Computed values

At the PET-OMat, harmonic, on a structure that the potential relaxed and DFT didn't level, Zn3RuO5 (Pmm2, orthorhombic) shows a lowest optical phonon at Γ (negative if imaginary) by a learned potential of 22 cm⁻¹, a highest phonon at Γ without the LO shift by a learned potential of 673 cm⁻¹, a lowest phonon among the waves that double the cell (negative if imaginary) by a learned potential of 10 cm⁻¹, a most imaginary phonon (negative, or 0 if there is none) by a learned potential of 0 cm⁻¹, a top of the phonon spectrum by a learned potential of 673 cm⁻¹ and a mean phonon frequency by a learned potential of 331 cm⁻¹.
According to PET-MAD, harmonic, on a structure that the potential relaxed and DFT didn't, Zn2GaO3(NO3) (P21/c) has a lowest optical phonon at Γ (negative if imaginary) by a learned potential of 58 cm⁻¹, a highest phonon at Γ without the LO shift by a learned potential of 1583 cm⁻¹, a lowest phonon among the waves that double the cell (negative if imaginary) by a learned potential of 21 cm⁻¹, a most imaginary phonon (negative, or 0 if there is none) by a learned potential of 0 cm⁻¹, a top of the phonon spectrum by a learned potential of 1614 cm⁻¹ and a mean phonon frequency by a learned potential of 437 cm⁻¹.
At the PET-OMat, harmonic, on a structure that the potential relaxed and DFT didn't level, Y2NiSiO6 (I4_1/acd, tetragonal) shows a lowest optical phonon at Γ (negative if imaginary) by a learned potential of -11 cm⁻¹, a highest phonon at Γ without the LO shift by a learned potential of 912 cm⁻¹, a lowest phonon among the waves that double the cell (negative if imaginary) by a learned potential of 13 cm⁻¹, a most imaginary phonon (negative, or 0 if there is none) by a learned potential of -11 cm⁻¹ and a top of the phonon spectrum by a learned potential of 916 cm⁻¹.
At the PET-MAD, harmonic, on a structure that the potential relaxed and DFT didn't level, Cu3SiTe (Cmcm, orthorhombic) shows a lowest optical phonon at Γ (negative if imaginary) by a learned potential of -41 cm⁻¹, a highest phonon at Γ without the LO shift by a learned potential of 304 cm⁻¹, a lowest phonon among the waves that double the cell (negative if imaginary) by a learned potential of -42 cm⁻¹, a most imaginary phonon (negative, or 0 if there is none) by a learned potential of -42 cm⁻¹ and a top of the phonon spectrum by a learned potential of 304 cm⁻¹.
According to PET-MAD, harmonic, on a structure that the potential relaxed and DFT didn't, GaTiN (P4/nmm, tetragonal) has a lowest optical phonon at Γ (negative if imaginary) by a learned potential of 8 cm⁻¹, a highest phonon at Γ without the LO shift by a learned potential of 554 cm⁻¹, a lowest phonon among the waves that double the cell (negative if imaginary) by a learned potential of -86 cm⁻¹, a most imaginary phonon (negative, or 0 if there is none) by a learned potential of -86 cm⁻¹ and a top of the phonon spectrum by a learned potential of 592 cm⁻¹.
At the a learned potential, harmonic, on a structure that the potential relaxed and DFT didn't level, bismuth trioxide (Bi2O3) (Pna2_1, orthorhombic) shows a lowest optical phonon at Γ (negative if imaginary) by a learned potential of 21 cm⁻¹, a highest phonon at Γ without the LO shift by a learned potential of 581 cm⁻¹, a lowest phonon among the waves that double the cell (negative if imaginary) by a learned potential of -22 cm⁻¹, a most imaginary phonon (negative, or 0 if there is none) by a learned potential of -22 cm⁻¹ and a top of the phonon spectrum by a learned potential of 593 cm⁻¹.
At the PET-MAD, harmonic, on a structure that the potential relaxed and DFT didn't level, Mg3SnP2Se2 (Pmc2_1, orthorhombic) shows a lowest optical phonon at Γ (negative if imaginary) by a learned potential of 42 cm⁻¹, a highest phonon at Γ without the LO shift by a learned potential of 371 cm⁻¹, a lowest phonon among the waves that double the cell (negative if imaginary) by a learned potential of 23 cm⁻¹, a most imaginary phonon (negative, or 0 if there is none) by a learned potential of 0 cm⁻¹, a top of the phonon spectrum by a learned potential of 377 cm⁻¹ and a mean phonon frequency by a learned potential of 209 cm⁻¹.
At the PET-OMat, harmonic, on a structure that the potential relaxed and DFT didn't level, TiIn2Sn (P2/m, monoclinic) shows a lowest optical phonon at Γ (negative if imaginary) by a learned potential of 25 cm⁻¹, a highest phonon at Γ without the LO shift by a learned potential of 231 cm⁻¹, a lowest phonon among the waves that double the cell (negative if imaginary) by a learned potential of 13 cm⁻¹, a most imaginary phonon (negative, or 0 if there is none) by a learned potential of 0 cm⁻¹, a top of the phonon spectrum by a learned potential of 256 cm⁻¹ and a mean phonon frequency by a learned potential of 118 cm⁻¹.